DFT results

Q: What does HISS give for N replacing O near the interface of an amorphous Al2O3 layer on amorphous InGaZnO4 (0.4 Å into the amorphous Al2O3 from interface 2, at a site bonded to 2 Al + 2 In, Fermi level at the VBM of amorphous InGaZnO4, against N2 molecules and O2 molecules) (remark: one site in one model; not checked against measurements)?
A: The formation energy (charge 0) is 5.37 eV and the formation energy (charge -1) is 7.71 eV.

Q: What does rev-vdW-DF2 give for Ta(NH3)Cp(CO)3 adsorbed on N-terminated ε-TaN(10-11) (remark: this method missed its lab check; some starts fell apart, so it may be short-lived)?
A: The formation energy (against Ta(s), CH4(g), H2O(g), NH3(g) and H2(g)) is 5.81 eV.

Task: estimate the DFT (r2SCAN) result for an extra H₂O molecule, whole or dissociated into two OH groups, in amorphous Ga-Zn oxide (Ga:Zn = 5:1) (mean over sites beside voids, Fermi level at the conduction band minimum, against water vapour) (remark: a learned potential made the glass; not checked against measurements, and a related check on crystals missed; without dispersion).
Answer: formation energy (charge 0, as two hydroxyls) -0.63 eV and formation energy (charge 0, as a whole molecule) -0.59 eV

Task: estimate the DFT (r2SCAN) result for O vacancy in the vicinity of the a-SiO2/a-La2O3 interface (5.8 Å into the amorphous La2O3 from interface 2, at a site bonded to 3 La, Fermi level at the VBM of amorphous La2O3, against O2 molecules) (remark: one site in one model; not checked against measurements).
Answer: formation energy (charge +1) 2.50 eV

Q: What does DFT (r2SCAN) give for aluminum vacancy near the Al2O3/Al0.25Ga0.75N(0001) interface (3.4 Å into the Al0.25Ga0.75N from interface 1, the Ga face, (0001), of Al0.25Ga0.75N against Al2O3, at a site bonded to 4 N, Fermi level at the VBM of Al0.25Ga0.75N, against fcc Al) (remark: one site in one model; the defect moves or rebonds away from this site; not checked against measurements)?
A: The formation energy (charge +4) is 9.20 eV, the formation energy (charge +3) is 8.73 eV and the formation energy (charge +2) is 9.25 eV.

Task: estimate the hybrid DFT (HSE06) result for V_N near the Si3N4/GaN interface on the polar faces of GaN (3.7 Å into the amorphous Si3N4 from interface 2, the N face, (000-1), of GaN against Si3N4, at a site bonded to 3 Si, Fermi level at the VBM of GaN, against N2 molecules) (remark: one site in one model; includes a wider rearrangement of the stack; the carrier is trapped on other atoms nearby; not converged with the cell's size; not checked against measurements).
Answer: formation energy (charge 0) 1.53 eV

Task: estimate the hybrid DFT (HSE06) result for near-interfacial C-site Si in the SiO2/4H-SiC(1-100) system (1.9 Å into the 4H-SiC from interface 1, at a site bonded to 4 Si, Fermi level at the VBM of 4H-SiC, against Si and graphite) (remark: one site in one model; not checked against measurements).
Answer: formation energy (charge +2) 4.21 eV, formation energy (charge +1) 3.76 eV and formation energy (charge 0) 4.01 eV

Task: estimate the DFT (r2SCAN) result for interstitial O in amorphous In-Ga-Zn oxide (In:Ga:Zn = 1:1:2) (at a site where it rests at charge 0 as a peroxide ion, with O bonded to Ga at 1.89 Å, Ga at 1.97 Å, and O bonded to Zn at 2.10 Å, In at 2.14 Å, Fermi level at the conduction band minimum, against ½O2) (remark: a learned potential made the glass; not checked against measurements, and a related check on crystals missed; one site in one model; includes a lasting rearrangement of the glass).
Answer: formation energy (charge -2) -1.29 eV

Q: What does optB88-vdW//rev-vdW-DF2 give for CHCHC(CC)CC on the Al/Ru-terminated (110) surface of RuAl (remark: the same calculation in rev-vdW-DF2 missed its lab check)?
A: The formation energy (against CH4(g) and H2(g)) is 9.70 eV.

Q: What does optB88-vdW//rev-vdW-DF2 give for SiH3SiHSiH3 adsorbed on Si-terminated NiSi2(111) precovered with 15.6 Ni per nm² (1.15 nm² cell) (remark: the same calculation in rev-vdW-DF2 missed its lab check on clean surfaces; the surface itself rearranges; an adsorbate has partly split; an adsorbed state may be short-lived)?
A: The formation energy (against SiH4(g) and H2(g)) is -2.07 eV and the change in adsorption energy from the clean surface (positive if weaker) is -1.19 eV.

Task: estimate the r2SCAN+rVV10//rev-vdW-DF2 result for Si(CH3)2 on Al/Cu-terminated η2-CuAl(001) (axis setting b < c < a) (remark: the same calculation in rev-vdW-DF2 missed its lab check).
Answer: formation energy (against CH4(g), SiH4(g) and H2(g)) 0.29 eV

Task: estimate the rev-vdW-DF2 result for CH3CH(CH3)NCCH3 adspecies on the Al termination of NiAl(100) (remark: this method missed its lab check).
Answer: formation energy (against CH4(g), NH3(g) and H2(g)) 2.49 eV

Q: What does hybrid DFT (HSE06) give for F on O's site in amorphous InGaZnO4 (cooled at 3 K/ps) (at an O site originally bonded to Zn at 2.02 Å, In at 2.07 Å, Zn at 2.10 Å, In at 2.12 Å, Fermi level at the conduction band minimum, against ½F2 and ½O2) (remark: a learned potential made the glass; not checked against measurements; one site in one model; includes a lasting rearrangement of the glass)?
A: The formation energy (charge +1) is -1.12 eV.

Q: What does rev-vdW-DF2 give for CF3C(O)2CC(CF3)O on Ir(100) (remark: this method missed its lab check)?
A: The formation energy (against H2O(g), CH4(g), HF(g) and H2(g)) is 9.19 eV.

Task: estimate the RPBE//rev-vdW-DF2 result for C2H5 on Ru(0001) precovered with C(CH2)3 (trimethylenemethane) at 2.9 per nm² (1.02 nm² cell, tmm: trimethylenemethane) (remark: the same calculation in rev-vdW-DF2 missed its lab check on clean surfaces).
Answer: formation energy (against CH4(g) and H2(g)) 2.93 eV and change in adsorption energy from the clean surface (positive if weaker) 1.29 eV

Task: estimate the hybrid DFT (HSE06) result for interstitial H near the interface of orthorhombic Hf0.5Zr0.5O2(100) on amorphous Al2O3 (3.5 Å into the amorphous Al2O3 from interface 1, bonded to 1 O at charge +1, bonded to 2 Al at charge -1, Fermi level at the VBM of orthorhombic Hf0.5Zr0.5O2, against H2 molecules) (remark: one site in one model; its depth differs with its charge; not checked against measurements).
Answer: formation energy (charge +1) -3.25 eV

Task: estimate the optB88-vdW//rev-vdW-DF2 result for CH3C adsorbed on Al/Cu-terminated θ-CuAl2(101) (remark: the same calculation in rev-vdW-DF2 missed its lab check).
Answer: formation energy (against CH4(g) and H2(g)) 2.38 eV

Q: What does RPBE//rev-vdW-DF2 give for the Co(PF3)4 adsorbate on the silicon-terminated (111) face of CoSi2 already covered by 6.1 additional silicon atoms per square nanometer (1.49 nm² cell) (remark: the same calculation in rev-vdW-DF2 missed its lab check on clean surfaces; the surface itself rearranges)?
A: The formation energy (against Co(s), HF(g), PH3(g) and H2(g)) is -5.61 eV and the change in adsorption energy from the clean surface (positive if weaker) is -1.29 eV.

Task: estimate the r2SCAN+rVV10//rev-vdW-DF2 result for CH3C(O)CHC(CH2)O on the Si-terminated PtSi(011) surface (axes b < a < c) with a precoverage of 15.8 Si per nm² (1.58 nm² cell) (remark: the same calculation in rev-vdW-DF2 missed its lab check on clean surfaces; the surface itself rearranges; the layer rearranges into a higher form than its reference, and a lower one may exist; the search may have missed a lower arrangement of the layer).
Answer: formation energy (against CH4(g), H2O(g) and H2(g)) 4.46 eV and change in adsorption energy from the clean surface (positive if weaker) 0.77 eV

Q: What does rev-vdW-DF2 give for AlHBr adsorbed on Al-terminated D023-ZrAl3(110) (remark: this method missed its lab check)?
A: The formation energy (against Al(s) and HBr(g)) is -1.91 eV.

Task: estimate the RPBE//rev-vdW-DF2 result for SiHCl2* on Si-terminated NbSi2(10-12) precovered by CH3* at 7.8 nm⁻² (1.53 nm² cell) (remark: the same calculation in rev-vdW-DF2 missed its lab check on clean surfaces; the surface itself rearranges; may include a further rebuilding of the surface).
Answer: formation energy (against HCl(g), SiH4(g) and H2(g)) -0.63 eV and change in adsorption energy from the clean surface (positive if weaker) 0.93 eV

Q: What does RPBE//rev-vdW-DF2 give for N(CH3)2 adsorbed on the (010) surface of NiSi with mixed Ni/Si termination (lattice parameters b < a < c) (remark: the same calculation in rev-vdW-DF2 missed its lab check)?
A: The formation energy (against CH4(g), NH3(g) and H2(g)) is 1.96 eV.

Task: estimate the rev-vdW-DF2 result for HCOO adsorbed on the (111) face of rhodium with an existing adlayer of 1.9 EtCp/nm² (1.57 nm² cell) (remark: this method missed its lab check on clean surfaces).
Answer: formation energy (against H2O(g), CH4(g) and H2(g)) 1.07 eV

Q: What does hybrid DFT (HSE06) give for N replacing O near the interface of an amorphous HfO2 layer on amorphous InGaZn4O7 (0.8 Å into the amorphous InGaZn4O7 from interface 2, at a site bonded to 1 Hf + 1 In + 2 Zn, Fermi level at the VBM of amorphous InGaZn4O7, against N2 molecules and O2 molecules) (remark: one site in one model; includes a wider rearrangement of the stack; not checked against measurements)?
A: The formation energy (charge +5) is -5.70 eV and the formation energy (charge +1) is 2.43 eV.

Q: What does rev-vdW-DF2 give for Al(CH3)2 on Al/Sc-terminated Al3Sc(111) in the presence of preadsorbed scandium (10.3 × 10¹⁴ atoms/cm²) (1.16 nm² cell) (remark: this method missed its lab check on clean surfaces)?
A: The formation energy (against Al(s), CH4(g) and H2(g)) is -0.34 eV and the change in adsorption energy from the clean surface (positive if weaker) is -0.63 eV.

Q: What does hybrid DFT (HSE06) give for H interstitial near the o-HfO2(100)/a-SiO2 interface (1.5 Å into the amorphous SiO2 from interface 2, bonded to 1 O at charge +1, bonded to 1 Hf + 1 Si at charge -1, Fermi level at the VBM of orthorhombic HfO2, against H2 molecules) (remark: one site in one model; its depth differs with its charge; not checked against measurements)?
A: The formation energy (charge -1) is 4.64 eV.

Task: estimate the r2SCAN+rVV10//rev-vdW-DF2 result for SiF(ads) on Si-terminated t-WSi2(112) (O precoverage = 12.9 nm⁻²) (1.24 nm² cell) (remark: the same calculation in rev-vdW-DF2 missed its lab check on clean surfaces; the surface itself rearranges; the layer rearranges into a higher form than its reference, and a lower one may exist; may include a further rebuilding of the surface).
Answer: formation energy (against HF(g), SiH4(g) and H2(g)) -0.44 eV and change in adsorption energy from the clean surface (positive if weaker) 0.95 eV

Task: estimate the HISS result for interstitial H near the a-ZrO2/a-Al2O3 interface (1.6 Å into the amorphous ZrO2 from interface 2, bonded to 1 O at charge +1, bonded to 2 Zr at charge -1, Fermi level at the VBM of amorphous ZrO2, against H2 molecules) (remark: one site in one model; its depth differs with its charge; not checked against measurements).
Answer: formation energy (charge +1) -3.54 eV and formation energy (charge -1) 4.70 eV

Task: estimate the optB88-vdW//rev-vdW-DF2 result for SiHF adsorbed on the Si-terminated HfSi(210) surface (b < c < a) (remark: the same calculation in rev-vdW-DF2 missed its lab check).
Answer: formation energy (against HF(g), SiH4(g) and H2(g)) -1.78 eV

Task: estimate the hybrid DFT (HSE06) result for Zn replacing Hf near the interface of an amorphous HfO2 layer on amorphous InGa3Zn2O8 (0.1 Å into the amorphous InGa3Zn2O8 from interface 1, at a site bonded to 6 O, Fermi level at the VBM of amorphous InGa3Zn2O8, against hcp Zn and hcp Hf) (remark: one site in one model; includes a wider rearrangement of the stack; not converged with the cell's size; its depth differs with its charge; a hybrid's energy for a metal is a doubtful reference; not checked against measurements).
Answer: formation energy (charge -2) 11.95 eV

Q: What does DFT (r2SCAN) give for a Ge-site vacancy close to the SiO2/Si0.25Ge0.75(001) interface with relaxed Si0.25Ge0.75 (6.1 Å into the Si0.25Ge0.75 from interface 2, at a site bonded to 3 Ge + 1 Si, Fermi level at the VBM of Si0.25Ge0.75, against Ge) (remark: one site in one model; not converged with the cell's size; not checked against measurements)?
A: The formation energy (charge +1) is 3.63 eV.

Q: What does hybrid DFT (HSE06) give for interstitial O near the Si(001)/Al2O3 interface (7.7 Å into the Si from interface 2, the lower (001) face of Si against Al2O3, bonded to 2 Si at charge 0, Fermi level at the VBM of Si, against O2 molecules) (remark: one site in one model; not converged with the cell's size; not checked against measurements)?
A: The formation energy (charge 0) is -2.79 eV.